First-principles data

a free-standing (100) film of 7 cation layers cut from monoclinic (P21/c) HfO2, bare / one-shot HSE06 on r2SCAN+rVV10 orbitals and geometries (remark: this method missed its lab check; the k-mesh can miss a band edge) / ionisation potential from the bulk valence band maximum at the higher-vacuum-level face 8.66 eV / ionization energy (IE) from the bulk VBM to the lower of the two faces' vacuum levels 8.43 eV